DFT results

When a neutral missing platinum atom in cubic Mo6PtGa intermetallic (space group Pm-3) (32-atom host supercell) is calculated with GGA-PBEsol, the near-Fermi-level density of states (DOS, window half-width ≈ 0.4 eV) is 0.760 states/eV per atom.
When indium incorporated on the ruthenium sublattice in orthorhombic Ru2NiAg intermetallic (space group Cmmm) (1-in-18 replacement) is calculated with HSE (remark: doubtful: the cells may differ in a second way, such as a distortion that only some of them made, so their differences needn't come from the stated change), the near-Fermi-level density of states (DOS, window half-width ≈ 0.4 eV) is 0.706 states/eV per atom.
When lead incorporated on the aluminum sublattice in tetragonal zinc aluminum telluride (Zn2AlTe4) (space group P-42m) (1-in-4 replacement) is calculated with SCAN+rVV10, the near-Fermi-level density of states (DOS, window half-width ≈ 0.4 eV) is 0.526 states/eV per atom.
When silver incorporated on the indium sublattice in CsCl-type RhIn (space group Pm-3m) (1-in-16 replacement) is calculated with GGA-PBEsol, the near-Fermi-level density of states (DOS, window half-width ≈ 0.4 eV) is 0.425 states/eV per atom.
When a neutral Mg vacancy (site 2 of 3) in Mg5Rh6Bi (space group C2/m) (36-atom cell) is calculated with r²SCAN, the near-Fermi-level density of states (DOS, window half-width ≈ 0.4 eV) is 0.442 states/eV per atom.
We ran GGA-PBEsol on Ca2Sc2AlZn7 (space group P21) (middle pair) (remark: doubtful: the average over energy may be far from the value at the Fermi level itself, and can even change the other way) and found that its near-Fermi-level density of states (DOS, window half-width ≈ 0.4 eV) is 0.574 states/eV per atom.
When Ga substituting for Co (site 2 of 2) in Co3Ni (space group I4/mmm) (1 in 24) is calculated with GGA-PBEsol, the near-Fermi-level density of states (DOS, window half-width ≈ 0.4 eV) is 1.072 states/eV per atom, the spin polarization near EF is -62.01 %, the net spin magnetisation per cell is 41.53 μB and the maximum atom-resolved spin moment is 1.695 μB.
We ran r²SCAN on a neutral missing platinum atom (next to 8 Cu, 1 Ge and 3 Pt) in triclinic platinum copper germanide (Pt4Cu5Ge) (space group P-1) (30-atom host supercell) and found that its near-Fermi-level density of states (DOS, window half-width ≈ 0.4 eV) is 0.334 states/eV per atom.